1. ordered SnS$_{0.5}$Se$_{0.5}$ (Pmn2$_1$): GW (G0W0 from PBE) theoretical band gap 0.85 eV